First-principles data

dehydrated amorphous SiO2 with strained, exposed Si sites and 1.4 free OH/nm², O atom (bonded to S, and to Si of the surface) of intact adsorbed MeSO3H, coverage 0.69 per nm² by r²SCAN on r²SCAN+rVV10 geometries (remark: one small patch, and a learned potential made the glass; the surface is metastable, as it has a lower form; at best metastable, as a reacted form is lower) → net Bader charge of the oxygen atom in the ground state -1.42 e, O Bader charge (core-hole state, incl. hole charge) -0.81 e, adsorbate's uptake of Bader electrons in response to core ionisation (overstates the charge transfer) 0.14
hydroxylated monoclinic HfO2(-111) surface (2.3 terminal OH/nm², 2.3 bridging OH/nm²), surface O atom (bonded to Hf, and to Si of the adsorbate; accepting an H bond from O; level with the adsorbate-free surface's top heavy atom) beside the adsorbed product of the step O-H* + SiCl4 → O-SiCl3* + HCl, coverage 0.76 per nm² by r²SCAN on r²SCAN+rVV10 geometries (remark: the product may have lower forms) → net Bader charge of the oxygen atom in the ground state -1.46 e, O Bader charge (core-hole state, incl. hole charge) -0.85 e
hydroxylated α-Al2O3(0001) termination with 15.3 μ-OH/nm², surface O atom (bonded to H and Al, and to Al of the adsorbate; donating 2 H bonds to O; 0.2 Å above the adsorbate-free surface's top heavy atom) beside the adsorbed product of the step (O)2AlMe* + H2O → (O)2Al(OH)* + CH4 (earlier: AlMe3 monomer binds at O-H and loses Me as CH4, then the grafted group loses Me as CH4 to another O-H), coverage 0.73 per nm² by r²SCAN on r²SCAN+rVV10 geometries (remark: the product may have lower forms) → net Bader charge of the oxygen atom in the ground state -1.55 e, O Bader charge (core-hole state, incl. hole charge) -0.93 e